DFT results

- Mg₅Pd₄Ni [P4/mmm]: DFT (r2SCAN) lattice constant a 3.037 Å, c 16.58 Å, mass density 6.580 g/cm³, average nearest-neighbour interatomic distance 2.704 Å, separation of the closest pair of atoms 2.641 Å